| Crystal | Symmetry | System | Method | Result |
|---|---|---|---|---|
| lithium niobite (LiNbO2) | - | +1.5% biaxial strain in the (0001) plane | DFT (LDA) | E_strain 7.042 meV per atom; average in-plane normal stress (+ tensile, − compressive) 8.281 GPa |
| w-InN | - | +1.2% biaxial strain in the (0001) plane | PET-OMat-S (machine-learned potential) | E_strain 3.132 meV per atom; average in-plane normal stress (+ tensile, − compressive) 2.614 GPa |
| cubic diamond (C) | - | +1.6% uniaxial strain along [001] | DFT-PBE | E_strain 4.652 meV per atom; uniaxial normal stress (compression negative) 16.28 GPa |
| rock-salt NbC | - | +1.6% biaxial strain in the (001) plane, other dimensions held | MEAM (force field) | E_strain 14.03 meV per atom; average in-plane normal stress (+ tensile, − compressive) 11.33 GPa |
| InAlP2 | P-4m2, no. 115 | +2.4% biaxial strain in the (100) plane | GFN1-xTB (tight binding) | E_strain 10.30 meV per atom; average in-plane normal stress (+ tensile, − compressive) 2.865 GPa |
| alpha-quartz SiO2 | P3121 | +3% biaxial strain in the (0001) plane | PBE+D3 | E_strain 6.366 meV per atom; average in-plane normal stress (+ tensile, − compressive) 2.648 GPa |
| NaMgAs | P4/nmm, no. 129 | +2% biaxial strain in the (001) plane | PET-OMat-S (machine-learned potential) | E_strain 3.650 meV per atom; average in-plane normal stress (+ tensile, − compressive) 1.191 GPa |
| Hf2Ge | I4/mcm | +2.4% biaxial strain in the (001) plane, other dimensions held | DFT-PBEsol | E_strain 22.23 meV per atom; average in-plane normal stress (+ tensile, − compressive) 7.455 GPa |
| BeO | P4_2/mnm, no. 136 | +1.5% shear strain between [100] and [001] | SevenNet-l3i5 (machine-learned potential) | E_strain 0.650 meV per atom; shear stress 1.902 GPa |
| MgAl2O4 spinel | Fd-3m | -4.5% biaxial strain in the (001) plane | DFT-PBEsol | E_strain 33.71 meV per atom; average in-plane normal stress (+ tensile, − compressive) -13.06 GPa |
| rhombohedral KNbO3 | R3m, no. 160 | -0.5% uniaxial strain along [0001] | PET-OMAD-S (machine-learned potential) | E_strain 0.188 meV per atom; uniaxial normal stress (compression negative) -0.960 GPa |
| ceria (CeO2) | - | +1.5% biaxial strain in the (001) plane, other dimensions held | DFT-PBEsol | E_strain 7.569 meV per atom; average in-plane normal stress (+ tensile, − compressive) 6.577 GPa |
| LiBaF3 | Pm-3m, no. 221 | +2% uniaxial strain along [001] | DFT (LDA) | E_strain 2.124 meV per atom; uniaxial normal stress (compression negative) 2.752 GPa |
| rock-salt BaS | - | -1.5% biaxial strain in the (111) plane | DFT-PBE | E_strain 3.484 meV per atom; average in-plane normal stress (+ tensile, − compressive) -1.088 GPa |
| CaMg2Sb2 | P-3m1, no. 164 | -0.5% biaxial strain in the (0001) plane | DFT-PBEsol | E_strain 0.449 meV per atom; average in-plane normal stress (+ tensile, − compressive) -0.494 GPa |
| GaAlP2 | P3m1, no. 156 | -1% uniaxial strain along [0001] | PET-OMat-S (machine-learned potential) | E_strain 1.098 meV per atom; uniaxial normal stress (compression negative) -1.655 GPa |